According to harmonic transition-state theory on rev-vdW-DF2, CH<sub>3</sub>CH(CH<sub>3</sub>)OH* → CH<sub>3</sub>C(CH<sub>3</sub>)OH* + H* on Rh(111) at a MeCp precoverage of 1.9 nm⁻² (1.57 nm² cell) (remark: this method missed its lab check on clean surfaces' barriers; any barrier to entering the layer is left out; may be too fast, as any rise to the separated fragments isn't counted) has a log10 of the reaction probability per collision from the gas (300 °C, if the layer doesn't block it) of -3.3.
According to harmonic transition-state theory on rev-vdW-DF2, O<sub>2</sub>* splitting into 2 O* on Ru(10-15) precovered with 1.2 dmpd per nm² (1.69 nm² cell, dmpd: 2,4-dimethylpentadienyl) (remark: this method missed its lab check on clean surfaces' barriers; any barrier to entering the layer is left out) has a log10 of the reaction probability per collision from the gas (300 °C, if the layer doesn't block it) of 0.0.
At the harmonic transition-state theory on rev-vdW-DF2 level, the reaction H2O2* → 2 OH* on Mo(110) precovered with 12.5 CO per nm² (1.12 nm² cell) (remark: this method missed its lab check on clean surfaces' barriers; any barrier to entering the layer is left out; no saddle was found on the path) shows a log10 of the reaction probability per collision from the gas (300 °C, if the layer doesn't block it) of -0.2.